Computed values

Formula; Space group; Theory; Result
Li2CdPuCl8; P2/m; r²SCAN+U; saturation magnetisation μ_0M_s 0.16 T
C10H15N3O4; Pc; r²SCAN+rVV10; "energy above the ground-state hull 239 meV/atom; cohesive energy Ec 4.59 eV per atom; mass per unit volume 1.44 g cm⁻³"